Calculated properties

Na$_3$Ba$_3$PBi$_2$ [P31m, #157], neutral native P interstitial, supercell size: 27 atoms by DD-PBE0 → net magnetic moment of the simulation cell (spin only) 1 μ_B, maximum atom-resolved spin moment 0.111 μ_B
Hf$_{11}$ZrFe$_2$Ni$_2$ [Amm2, #38] by SOGGA (remark: doubtful: it includes the strain energy of another functional's geometry) → formation energy per atom -0.17 eV atom⁻¹
Ta3W5 [Im-3m] by r2SCAN → density of states within about 0.4 eV of the Fermi energy 0.545 states/eV per atom, G$_{Hill}$ 97.89 GPa, Young's modulus (Voigt–Reuss–Hill average) 262.5 GPa, c$_{11}$ 432.4 GPa, c$_{12}$ 196.0 GPa, c$_{44}$ 86.28 GPa
In$_2$SnGeTe$_4$ [P2/m, #10] by mBEEF → density of states within about 0.4 eV of the Fermi energy 0.394 states/eV per atom
MnPt$_{14}$Pd [P4/mmm, #123] by r2SCAN → density of states within about 0.4 eV of the Fermi energy 1.252 states/eV per atom, spin polarisation of the electronic states near the Fermi level 2.45 %, maximum atom-resolved spin moment 4.169 μ_B
MgGaAlSe2Te2 [C2] by r2SCAN (remark: doubtful) → direction-averaged hole mass m$_h$ (harmonic mean) 0.423 m0
In$_3$Ga$_2$P$_4$Sb [Cm, #8], (010)-oriented surface, 4.1 Å thin film by TM → VBM depth below vacuum 5.35 eV
Cr$_2$InCl$_6$ [P$\bar{3}$1m, #162], (10$\bar{1}$1)-oriented surface, 12.7 Å thin film by PBEsol → density of states within about 0.2 eV of the Fermi energy 0.439 states/eV per atom, spin polarisation of the electronic states near the Fermi level 100 %, maximum atom-resolved spin moment 3.355 μ_B